1. reaction Ir(EtCp)(cod)* + H* → Ir(cod)* + EtCpH* on Ir(100), EtCpH: 1-ethylcyclopentadiene, cod: 1,5-cyclooctadiene: RPBE//rev-vdW-DF2 (remark: the path may rise further; only an estimate, as no saddle converged) activation barrier from the separately adsorbed reactants 0.45 eV
2. the reaction Zr(N(CH3)2)2* + H* → Zr(N(CH3)2)* + HN(CH3)2* on Al-terminated D023-ZrAl3(110): rev-vdW-DF2 (remark: this method missed its lab check; the saddle is only one stage's, and another may be higher; DFT didn't follow the whole path) activation barrier from the separately adsorbed reactants 1.41 eV